Simulation summary

HgSnSe2 (space group #186) | r2SCAN+rVV10 (remark: doubtful) | me*: 0.53 m_e
ZnSr3O4 (space group #65) | AM05 | me*: 0.29 m_e
InRbI2 (space group #15) | DFT (PBEsol) (remark: doubtful) | me*: 0.48 m_e
Rb2GeSeTe (space group #11) | r2SCAN meta-GGA | me*: 0.36 m_e
Al4Ga3N7 (space group #160) | OFR2 | me*: 0.24 m_e
CsLiAgCl2I (space group P21) | DFT-LDA | me*: 0.38 m_e
ScAgFr2Br2Cl4 (space group #139) | TM (remark: doubtful) | me*: 4.93 m_e
GaAl6As7 (space group R3m) | DFT (PBEsol) (remark: doubtful) | me*: 0.32 m_e
Ag2MgSiTe4 (space group #121) | r2SCAN meta-GGA | me*: 0.15 m_e
InLaSe3 (space group #62) | mBEEF | me*: 0.62 m_e
AuAg2Na3F6 (space group #12) | DFT (PBEsol) | me*: 1.00 m_e
AlK3P2 (space group #72) | r2SCAN+SOC | me*: 0.25 m_e
barium metaphosphate (space group #162) | HSE06 hybrid DFT | me*: 0.62 m_e
Cu2YLaO4 (space group #187), periodic 2/2 multilayer | rev-vdW-DF2 | me*: 1.11 m_e
Al4ScP3Se3 (space group #25) | DFT-LDA (remark: doubtful) | me*: 0.61 m_e
Sn4GeSi3 (space group Cm) | HSE06 hybrid DFT (remark: doubtful) | me*: 0.07 m_e
Li2N3Br (space group #127) | r2SCAN meta-GGA | me*: 0.72 m_e
TaTlRb2Se4 (space group #121) | r2SCAN+D3(BJ)-ATM | me*: 1.05 m_e
Cd3SeSTe (space group #20) | r2SCAN+D4 | me*: 0.11 m_e
I2BrF (space group #12) | rVV10 | me*: 0.49 m_e
BiCdInBr6 (space group #149) | r2SCAN+SOC | me*: 1.01 m_e
Cu2NaKTeSe (space group #12) | DFT (PBEsol) (remark: doubtful: the gap is so narrow that the bands may be inverted) | me*: 0.07 m_e
ordered Cs0.5K1.5Te (space group #115) | r2SCAN meta-GGA | me*: 0.32 m_e
AlLuCl6 (space group #5) | TASK (remark: doubtful) | me*: 1.40 m_e
Zn2MgSTeSe (space group #5) | DFT (PBEsol) | me*: 0.13 m_e
ZnSnSeTe (space group #186) | vdW-DF | me*: 0.11 m_e
BeZnSi2As4 (space group #82) | DFT-LDA (remark: doubtful) | me*: 0.30 m_e
Ca2MgBiAs (space group Cmc21) | DFT (PBEsol) | me*: 0.31 m_e
PdRb2F3Cl (space group #38) | HISS (remark: doubtful) | me*: 1.80 m_e
Rb2K2SSe (space group #99) | MS2 | me*: 0.33 m_e
HgZnCuBS4 (space group #82) | BEEF-vdW | me*: 0.15 m_e
Zn2Sb2O7 (space group #15) | DFT (PBEsol) | me*: 0.27 m_e